formula  case  method  formed As-Ge bond length in the final state (FS) [angstrom]  formed Cl-Ge bond length in the final state (FS) [angstrom]
clean Ge(111)-2×2 with adatoms  reaction AsCl3(g) → AsCl2* + Cl* (dissociative adsorption; AsCl2 goes to the Ge rest atom and Cl to the Ge adatom) at an adatom and the nearest rest atom (bare Ge and bare Ge), 1.66 nm² cell  r2SCAN+rVV10  2.50  2.19